{"compound": "the reaction Ru(Me-amd)2(CO)2* + O* → Ru(Me-amd)2(CO)* + CO2* on Ru(10-11)", "system": "Me-amd: N,N'-dimethylacetamidinate", "method": "RPBE//rev-vdW-DF2", "remark": "this method puts whole depositions too far uphill", "energy change of the surface reaction, each species adsorbed on its own [eV]": 0.35}